DFT results

When the (10-10) surface of AuCu5 (P-62m) (7.8 Å film) is calculated with PET-MAD-S 1.6 (machine-learned potential), the surface energy is 1.65 J/m².
We ran PET-OMat-S (machine-learned potential) on a (010)-oriented surface of MgTe (magnesium telluride) (Pmmn, No. 59) (film thickness 7.0 Å) and found that its surface energy is 0.24 J/m².